Calculated properties

Crystal, Symmetry, Theory, Lowest optical-branch frequency at the BZ center (negative for an imaginary mode) [1/cm]
ordered Cd0.8Zn0.2O, "R3m, #160", DFT (r2SCAN), 26.26
Co5BSi2, "I4/mcm, #140", SevenNet-l3i5 (machine-learned potential), -107.0
GaY2Si2, "Immm, #71", DFT (PBEsol), 115.1
PtRuTa2, "C2/m, #12", DFT (PBEsol), 66.32
GaMg2Ca3, "Cmmm, #65", DFT (PBEsol), 58.48
CuPdHf2, "P4/mmm, #123", DFT (PBEsol), 83.88
AlPd2Sr, "P63/mmc, #194", PET-OMAD-S (machine-learned potential), 44.14
Al2CuNi, "Fm-3m, #225", PET-OMat-S (machine-learned potential), 142.8
NiCo3Mn4, "I4/mmm, #139", MEAM (force field), 50.12
GaZnAg, "P3m1, #156", PET-OMat-S (machine-learned potential), 43.41
Au5Ta, "P-62m, #189", EAM (force field), 42.76
Zr3Ti3SiAs2, P-62m, MACE-MPA-0 (machine-learned potential), 122.5
AgAuCaSr, "F-43m, #216", MACE-MPA-0 (machine-learned potential), 41.43
PtCo4Ir2, "Imm2, #44", DFT (PBEsol), 76.51
HgSbP, "P3m1, #156", DFT (PBEsol), 75.47
Pt5AgZn6, Cmmm, PET-OMAD-S (machine-learned potential), 69.07